PtSn<sub>3</sub>Sr<sub>3</sub> [#12]
functional: DFT-r2SCAN
first-neighbor distance r(Pt–Sn): 2.74 Å
smallest tin–tin separation d<sub>min</sub>: 2.94 Å
first-neighbor distance r(Sr–Sn): 3.34 Å
first-neighbor distance r(Sr–Pt): 3.36 Å